Calculated properties

| compound | symmetry | case | functional | remark | result |
|---|---|---|---|---|---|
| interstitial O near the interface of Al2O3 on 4H-SiC(0001) | - | 0.4 Å into the amorphous Al2O3 from interface 2, the C face, (000-1), of 4H-SiC against Al2O3, bonded to 1 C + 2 Si at charge +2, bonded to 1 Al + 1 C at charge -2 | r2SCAN meta-GGA | one site in one model; one charge is only metastable; its depth differs with its charge; the same calculation in HSE06 missed its lab check | ε(+2/0) − E_VBM, 4H-SiC -0.21 eV |
| GaN(0001), with three Cl for every four top Ga atoms | - | one impact of a neutral 5 eV H atom, incident along the normal, aimed at a point 0.1 Å from the highest Ga atom, on a line that passes 1.78 Å from Cl 1.8 Å above the top and 1.85 Å from Cl 1.8 Å above the top, slab at 0 K, at the moment of the greatest force on the projectile | r2SCAN+rVV10 on r2SCAN geometries | not checked against measurements; one trajectory, not a mean | potential energy change ΔE_pot from the resting slab and far-off projectile 4.67 eV |
| TiAlN₂ | I4₁/amd | interstitial helium diffusion | r2SCAN meta-GGA | not checked against measurements | classical migration barrier in the [001] direction (no zero-point correction) 0.26 eV; [001] migration barrier ΔE_mig including zero-point vibrational energy (ZPVE) 0.21 eV |
| the reaction MoO2Br* → MoOBr* + O* on Mo/Si-terminated tetragonal MoSi2(110) | - | - | rev-vdW-DF2 | this method puts whole depositions too far uphill | reaction energy relative to isolated adsorbed species, without coadsorbate interactions -0.22 eV |
| gaseous MgCl(NEtMe) | - | name: chloro(ethylmethylamido)magnesium | ωB97M-V without VV10//ωB97X-D3(BJ) | - | net dipole moment 2.60 D |
| outward diffusion of O at the Al-terminated NiAl(100) surface | - | 1.5 O atoms/nm², from its most stable site 2.15 to 4.3 Å deep to that up to 2.15 Å deep | RPBE on rescaled rev-vdW-DF2 geometries | not checked against measurements | Ea (overall, without ZPE) 0.08 eV |
| a free-standing (10-10) film of 6 cation layers cut from wurtzite (P63mc) GaN | - | 2×1 cell, bare, doped with 1 Y for Ga per 33 Å² cell, dopants in the second cation layer | r2SCAN+rVV10 | not checked against measurements | solution energy (taking up rock-salt YN and giving off wurtzite GaN) 1.250 eV per Y; dopant-induced shift in the vacuum-level step ΔE_vac (dopant side minus far side) -0.56 eV |
| rutile germanium(IV) oxide | - | point defect Cd_Ge, charge -1, spin 1/2, about D2h symmetry, nucleus: O with 3 Ge at 1.87 to 1.90 Å, 4.46 Å from the atom with the most spin, mean of 8 alike | r2SCAN on HSE06 geometries | - | oxygen-17 quadrupole coupling constant (QCC) 7.74 MHz; ∫(ρ↑ − ρ↓) dV over the atom's Voronoi cell 0.015 electrons |
| sodium adatom on gold (111) | - | - | r2SCAN+rVV10 | - | d(ad–Au), shortest, most stable site 2.93 angstrom; vertical distance above the outermost atom of the clean surface, at the minimum-energy site 2.39 angstrom; q_Bader at the most stable adsorption site 0.86 e; abs(μ_spin) on the adatom (Hirshfeld, lowest site) 0.00 Bohr magnetons; hcp-hollow energy minus fcc-hollow energy -0.003 eV |
| anion-doped polar o-Hf₀.₅Zr₀.₅O₂ with 3.12% of the anion sites occupied by N and 1.56% of the O sites vacant as charge compensation | - | biaxially strained (0%) (001) film, single Hf₁₆Zr₁₆O₆₁N₂ SQS, coherent polarization reversal through the tetragonal structure | r2SCAN+rVV10 | the tetragonal structure is distorted | mean distance moved by the anions relative to the cations 0.535 angstrom; effective anion charge averaged over the switching path -1.97 e |
| rutile SnO2 | P42/mnm | Cd on Sn's site, charge -1, spin 1/2, about C2h symmetry, nucleus: O with 2 Sn at 2.04 Å and 1 Cd at 2.15 Å, with the most spin, mean of 2 alike | r2SCAN on HSE06 geometries | - | oxygen-17 quadrupole coupling constant (QCC) 7.94 MHz; ∫(ρ↑ − ρ↓) dV over the atom's Voronoi cell 0.241 electrons |
| regular Si-Si bond with added 2 F near the interface of SiO2 on relaxed Si0.25Ge0.75(001) | - | 0.7 Å from interface 2 on the Si₀.₂₅Ge₀.₇₅ side | r2SCAN meta-GGA | one site in one model; shallow levels aren't counted | thermodynamically stable charge state for all Fermi levels in the Si₀.₂₅Ge₀.₇₅ gap 0.00 e |
| atomic Cl on the Al/Ru-terminated RuAl(110) surface | - | 1.3 Cl atoms/nm², most stable site | rev-vdW-DF2 | - | Cl height above the topmost atoms of the clean surface 1.90 angstrom; Cl–Al NN distance 2.43 angstrom; Cl–Ru NN distance 2.49 angstrom; Bader effective charge of Cl -0.61 e |
| the gas-phase oxidative addition RuCl2(CO)2 + CH3CH2I → Ru(C2H5)Cl2I(CO)2 | - | - | ωB97M-V//ωB97X-D3(BJ) | - | Eckart tunneling correction factor for the highest transition state at 100 °C 1; Eckart tunneling correction factor for the highest transition state at 200 °C 1; Eckart tunneling correction factor for the highest transition state at 300 °C 1; Eckart tunneling correction factor for the highest transition state at 400 °C 1 |
| cyclo[CH(SiI)CHCHCHCH] adsorbed on Si-terminated HfSi(210) (axes b < c < a) | - | - | r2SCAN+rVV10//rev-vdW-DF2 | the same calculation in rev-vdW-DF2 missed its lab check; some starts fell apart, so it may be short-lived | formation energy with HI(g), SiH₄(g), CH₄(g) and H₂(g) as reference species 3.89 eV |
| aqueous cleavage of the Si-O bond of Si((CH2)3NH2)(OH)2-OSiH3 (a cluster model of a low-k film or a silane's monolayer) by acid hydrolysis with H3O⁺ | - | 3 additional explicit waters, etchant concentration 1 mol/L, associative mechanism, alternative to the lowest-energy path located | PBE0-D3(BJ)/SMD//B3LYP-D4 | this method missed its lab check | Δ‡G at 25 °C (greatest increase from the reactants or any preceding local minimum) 93.2 kJ mol⁻¹ |